Calculated properties

## AlH(CH₃)₂ adsorbed on the CH₃O-precovered Al-terminated Al₃Ta(110) surface (8.6 CH₃O/nm²), 1.4 nm² cell
RPBE//rev-vdW-DF2 results
remark: the same calculation in rev-vdW-DF2 missed its lab check on clean surfaces; the surface itself rearranges; the layer rearranges into a higher form than its reference, and a lower one may exist; an adsorbed state may be short-lived; the layer has a lower arrangement that the search missed
adsorption energy (negative if bound): 0.52 eV

## CH₃ adsorbed on CO-precovered Ir(111) with 3.9 CO per nm², 1.03 nm² cell
RPBE//rev-vdW-DF2 results
remark: the same calculation in rev-vdW-DF2 missed its lab check on clean surfaces
adsorption energy (negative if bound): -1.35 eV
change in adsorption energy from the clean surface (positive if weaker): 0.34 eV

## pyridine adsorbed on bare 4H-SiC(11-20), coverage 0.93 per nm², intact
ωB97M-V//r2SCAN+rVV10 results
remark: the same calculation in r2SCAN+rVV10 missed its lab check
adsorption energy (negative if bound): -3.94 eV

## SiF4 adsorbed on Si-terminated Mo3Si(110) precovered with 14.8 Si per nm², 1.35 nm² cell
rev-vdW-DF2 results
remark: this method missed its lab check on clean surfaces; the layer has a lower arrangement that the search missed
adsorption energy (negative if bound): -0.25 eV
change in adsorption energy from the clean surface (positive if weaker): -0.04 eV

## dicobalt hexacarbonyl tert-butylacetylene adsorbed on bare GaAs(110), coverage 0.74 per nm², intact
RPBE-D3//r2SCAN+rVV10 results
remark: the same calculation in r2SCAN+rVV10 missed its lab check
adsorption energy (negative if bound): -0.75 eV

## SiH3N(CH3)2 adsorbed on Ru/Si-terminated CsCl-type RuSi(110) precovered with 2.1 tmm per nm², 0.97 nm² cell, tmm: trimethylenemethane
r2SCAN+rVV10//rev-vdW-DF2 results
remark: the same calculation in rev-vdW-DF2 missed its lab check on clean surfaces; an adsorbed state may be short-lived; it may split as it lands
adsorption energy (negative if bound): -2.05 eV
change in adsorption energy from the clean surface (positive if weaker): 0.27 eV

## NbBr5 adsorbed on Si-terminated NbSi2(10-12) precovered with 9.8 H per nm², 1.53 nm² cell
rev-vdW-DF2 results
remark: this method missed its lab check on clean surfaces; the surface itself rearranges; the layer rearranges into a higher form than its reference, and a lower one may exist; it may split as it lands
adsorption energy (negative if bound): -1.52 eV

## iPrOH adsorbed on Si(111), with one CH3 on each top Si atom, coverage 0.87 per nm², intact
HSE06-D3//r2SCAN+rVV10 results
remark: not checked against measurements
adsorption energy (negative if bound): -0.26 eV

## SiH₃CH₃ adsorbed on the Si-terminated (011) surface of MnP-type RhSi (axes b < a < c) with 12.6 Si per nm² adsorbed beforehand, 1.58 nm² cell
rev-vdW-DF2 results
remark: this method missed its lab check on clean surfaces; the search may have missed a lower arrangement of the layer
adsorption energy (negative if bound): -0.35 eV

## Si₃H₈ adsorbed at Ni/Si-terminated NiSi(111) with 1.9 nm⁻² of pre-adsorbed dmap, 1.54 nm² cell, dmap: 1-dimethylamino-2-propoxide
optB88-vdW//rev-vdW-DF2 results
remark: the same calculation in rev-vdW-DF2 missed its lab check on clean surfaces; an adsorbed state may be short-lived; it may split as it lands; the layer has a lower arrangement that the search missed
adsorption energy (negative if bound): -0.97 eV

## EtSH adsorbed on fluorinated α-Al2O3(1-102), with 8.2 terminal F and 8.2 bridging F per nm², coverage 0.82 per nm², intact
ωB97M-V//r2SCAN+rVV10 results
remark: not checked against measurements; the surface is metastable, as it has a lower form; a bond of the surface opens
adsorption energy (negative if bound): -0.78 eV

## NO adsorbate on Si–CH₃-functionalized α-cristobalite SiO₂(101) (Si–CH₃: 4.9 nm⁻²), coverage 0.61 per nm², intact
r2SCAN+rVV10 results
remark: not checked against measurements; at best metastable, as a reacted form is lower in r2SCAN+rVV10
adsorption energy (negative if bound): -0.16 eV

## N₂H₄ on (211)-oriented rhodium with a preadsorbed MeCp density of 1.7 × 10¹⁴ cm⁻², 1.78 nm² cell
r2SCAN+rVV10//rev-vdW-DF2 results
remark: the same calculation in rev-vdW-DF2 missed its lab check on clean surfaces; the layer has a lower arrangement that the search missed; the slab's lower magnetic state isn't used
adsorption energy (negative if bound): -1.67 eV

## MoH2Cp2 adsorbed on Si-terminated tetragonal MoSi2(112) precovered with 3.0 (Cp) per nm², 1.65 nm² cell
rev-vdW-DF2 results
remark: this method missed its lab check on clean surfaces; the search may have missed a lower arrangement of the layer
adsorption energy (negative if bound): -0.90 eV

## ZrCp(NMe2)3 adsorbed on amorphous HfO2 with 6.7 F per nm², coverage 0.84 per nm², intact
r2SCAN+rVV10 results
remark: not checked against measurements; one small patch, and a learned potential made the glass; the surface is metastable, as it has a lower form
adsorption energy (negative if bound): -2.56 eV

## SiCl₄ on Co/Si-terminated CoSi(100) with 3.4 preadsorbed PF₃ per nm², 1.17 nm² cell
RPBE//rev-vdW-DF2 results
remark: the same calculation in rev-vdW-DF2 missed its lab check on clean surfaces
adsorption energy (negative if bound): 0.61 eV
change in adsorption energy from the clean surface (positive if weaker): 0.35 eV

## CF2 adsorbed on hydroxylated monoclinic ZrO2(-111), with 2.3 terminal OH, 2.3 bridging OH and 2.3 H2O per nm², coverage 0.75 per nm², intact
ωB97M-V//r2SCAN+rVV10 results
remark: not checked against measurements; at best metastable, as a reacted form is lower in r2SCAN+rVV10; a bond of the surface opens
adsorption energy (negative if bound): -1.56 eV

## Sn(NMe2)4 adsorbed on hydroxylated β-Ga2O3(010), with 5.8 terminal OH and 5.8 bridging OH per nm², coverage 0.73 per nm², intact
rev-vdW-DF2//r2SCAN+rVV10 results
remark: not checked against measurements
adsorption energy (negative if bound): -1.24 eV

## MoO₂Br₂ adsorbed on CO-precovered Mo(321) with 7.2 CO per nm², 1.11 nm² cell
optB88-vdW//rev-vdW-DF2 results
remark: the same calculation in rev-vdW-DF2 missed its lab check on clean surfaces; the layer rearranges into a higher form than its reference, and a lower one may exist; it may split as it lands
adsorption energy (negative if bound): -4.66 eV

## SiMe3Cl adsorbed on diamond(111), with one H on each top C atom, coverage 1.14 per nm², intact
RPBE-D3//r2SCAN+rVV10 results
remark: not checked against measurements
adsorption energy (negative if bound): -0.34 eV

## BCl₃ adsorbed on the (10-10) face of β-Si₃N₄ carrying 4.5 × 10¹⁴ cm⁻² NH₂ and 4.5 × 10¹⁴ cm⁻² NH, coverage 0.76 per nm², intact
rev-vdW-DF2//r2SCAN+rVV10 results
remark: not checked against measurements
adsorption energy (negative if bound): -1.68 eV

## Al(CH₃CH(CH₂)CH₃)2Br* on D0₂₃-ZrAl₃(110) (Al-terminated)
r2SCAN+rVV10//rev-vdW-DF2 results
remark: the same calculation in rev-vdW-DF2 missed its lab check; some starts fell apart, so it may be short-lived
adsorption energy (negative if bound): -1.84 eV
formation energy (against Al(s), HBr(g), CH4(g) and H2(g)): 2.76 eV

## N2H4 adsorbed on Ru(10-15) precovered with 1.2 chd per nm², 1.69 nm² cell, chd: 1,3-cyclohexadiene
optB88-vdW//rev-vdW-DF2 results
remark: the same calculation in rev-vdW-DF2 missed its lab check on clean surfaces
adsorption energy (negative if bound): -1.59 eV

## adsorbed AlI₃ on Al-terminated NiAl(100)
optB88-vdW//rev-vdW-DF2 results
remark: the same calculation in rev-vdW-DF2 missed its lab check; some starts fell apart, so it may be short-lived
adsorption energy (negative if bound): -3.18 eV
formation energy (against Al(s), HI(g) and H2(g)): -6.13 eV